Computed values

Formula	Symmetry	Theory	Calculated energy gap [eV]
Li2RaSiS4	I-42m, tetragonal	HSE06	3.83
barium ditelluride (BaTe2)	I4/mcm, tetragonal	HSE06	1.12
YbSiO3	Pm-3m	r²SCAN	0.00
ThV2O7·2H2O	P-1, triclinic	HSE06	4.76
K2Co(CO3)2·4H2O	P21/c, monoclinic	r²SCAN+U+rVV10	3.77
Na7O2I2Cl	I4/mmm, tetragonal	HSE06	3.64
Si2Se	Cmcm, orthorhombic	HSE06	0.50
BaGe2P2	P42mc	GW (G0W0@r²SCAN)	1.32
La2Ag2O2TeS	P4mm	HSE06	1.97
ZnHfN2	I41/amd, tetragonal	HSE06	2.13
C15H14O6	P21, monoclinic	HSE06	4.82
La2Rh4SnP3	P-4m2	r²SCAN	0.00
SrPbGeS4	P21/m, monoclinic	HSE06	2.63
KEu2Cd2Sb3	Pnma, orthorhombic	HSE06	0.00
CuCdF5	P-1, triclinic	r²SCAN	1.07
C22H24CoN4O8	P-1, triclinic	HSE06	3.96